First-principles data

Fe3Ge (No. 223), V_Fe^0 center, supercell of 32 atoms
functional: r²SCAN
average outward relaxation of the first-neighbor shell around the defect: -0.004 Å
largest host-atom relaxation distance: 0.120 Å

Ag3Au2La4(11-20) slab (No. 164), d_slab = 10.2 Å
functional: r²SCAN
WF: 3.03 eV

In2SiS (No. 115)
functional: PBE0+SOC
G_VRH: 27.72 GPa
Hill Young's modulus E_H: 71.32 GPa
elastic constant C11: 104.6 GPa
elastic constant C12: 28.23 GPa
elastic constant C13: 43.42 GPa
elastic constant C33: 66.87 GPa

GaRu4Sc5(1 1 0) slab (No. 123), d_slab = 9.1 Å
functional: LDA
remark: doubtful: it includes the strain energy of another functional's geometry
surface energy per unit area: 2.16 J m-2

PtSrBaGe (No. 160), Ga_Ge center, 1 out of 7
functional: r²SCAN
D(E) averaged from about 0.4 eV below to about 0.4 eV above E_F: 0.724 states/eV per atom

L12 Rh3Ta(1 1 1) slab, d_slab = 4.4 Å
functional: vdW-DF3-opt1
remark: doubtful: it includes the strain energy of another functional's geometry
surface energy per unit area: 2.66 J m-2

Sn2CeLi(0 0 1) slab (No. 63), d_slab = 9.0 Å
functional: GGA-PBEsol
⟨d_NN⟩: 2.867 Å
extent of the slab's atomic coordinates along the surface normal: 8.411 Å
minimum distance between any two atoms: 2.654 Å

PdAg4Sn, (100) film, about 9 Å thick (on the ordered crystal's own axes), with Au for the outermost Ag
functional: GGA-PBEsol
remark: doubtful
D(E) averaged from about 0.2 eV below to about 0.2 eV above E_F: 0.263 states/eV per atom

AlInPSb (No. 26), Sb_In^0 center, 32-atom supercell, referenced to the pure elements
functional: AM05
remark: doubtful: it includes the strain energy of another functional's geometry
ΔE_f: 1.37 eV

W5NbTa2 (No. 10)
functional: PBEsol+DMFT
largest persistent d-electron local moment in the paramagnet: 0.000 Bohr magnetons
maximum equal-time d-shell moment: 1.706 Bohr magnetons

2H-tungsten diselenide, Cr_W center, 1 out of 8
functional: r²SCAN
remark: doubtful: it includes the strain energy of another functional's geometry
substitution energy E_sub: 0.74 eV

VNi2Te3 (P21/m), sheet, 2 layers
functional: HSE03
D(E) averaged from about 0.2 eV below to about 0.2 eV above E_F: 0.351 states/eV per atom

SnAsSe3 (No. 186), 2D sheet, 1L
functional: r²SCAN
remark: doubtful: it includes the strain energy of another functional's geometry
E_f: -0.20 eV atom⁻¹

GaSeF (No. 58), 2D sheet, 1L
functional: MS-B86bl
remark: doubtful: it includes the strain energy of another functional's geometry
E_f: -1.34 eV atom⁻¹

Zn2Au5 (No. 15)
functional: HSE12
computed band-gap energy: 0.00 eV

Sb3AsSe6 (No. 11), 2D sheet, 1L
functional: rVV10
electron affinity χ: 4.57 eV

Al3Ga2In2N7 (No. 160), V_In^0 center (site 1 of 2), 42-atom supercell, referenced to the pure elements
functional: r2SCAN+rVV10
ΔE_f: 5.74 eV

BiRh4Sr2Sb3 (No. 21), Cd_Sb center (5-fold site), 1 out of 9
functional: PET-MAD-S 1.6 (machine-learned potential)
substitution energy E_sub: 1.17 eV

indium antimonide (InSb), Pd_In center, 1 out of 16
functional: LDA
remark: doubtful: it includes the strain energy of another functional's geometry
substitution energy E_sub: 0.56 eV

Cu2BaO4 (No. 88)
functional: r²SCAN
a: 6.270 Å
c-axis lattice parameter: 9.492 Å

Mn6W2MoSi3 (No. 12)
functional: PET-OMat-S (machine-learned potential)
E_f: -0.26 eV atom⁻¹

6H-Ta2Ba4O9 (No. 176), Hf_Ba center (site 2 of 3), 1 out of 8
functional: MS0
remark: doubtful
computed largest E_g near the Fermi energy: 3.483 eV

SnPbS2(0 1 0) slab (No. 59), d_slab = 11.7 Å
functional: GGA-PBEsol
surface energy per unit area: 0.16 J m-2

AlSc6N7 (No. 71)
functional: r²SCAN
E_f: -2.03 eV atom⁻¹

trinickel boride (Ni3B) (No. 63), Zn_Ni center (14-fold site), 1 out of 18
functional: PET-OMat-S (machine-learned potential)
substitution energy E_sub: 0.19 eV

TaZr2Si2(1 0 0) slab (No. 127), d_slab = 13.7 Å
functional: r²SCAN
WF: 3.69 eV

ordered Hf0.5Ti0.5Mn2 (No. 216), Mn_Hf^0 center, supercell of 24 atoms
functional: r²SCAN
remark: doubtful
average outward relaxation of the first-neighbor shell around the defect: -0.053 Å
largest host-atom relaxation distance: 0.066 Å

TiSnTaS6 (Cm), sheet, 1 layer
functional: r2SCAN+D3(BJ)
WF: 5.67 eV

scandium tantalate (ScTaO4) (No. 31), (1 0 0) surface plane, d_slab = 3.9 Å
functional: HSE
⟨d_NN⟩: 1.859 Å
extent of the slab's atomic coordinates along the surface normal: 2.455 Å
minimum distance between any two atoms: 1.834 Å

OsO2Cl2 (No. 139), 2D sheet, 3L
functional: PBEsol+SOC
remark: doubtful
WF: 6.96 eV

hexagonal perovskite Nb4Ba5O15, Sn_Nb center (6-fold site), 1 out of 4
functional: HSE
remark: doubtful: it includes the strain energy of another functional's geometry
substitution energy E_sub: 7.14 eV

orthorhombic europium(III) fluoride, Ti_Eu center, doped with 12.5% titanium
functional: GGA-PBEsol
total spin magnetic moment of the cell: 43 Bohr magnetons
largest atomic spin magnetic moment: 6.122 Bohr magnetons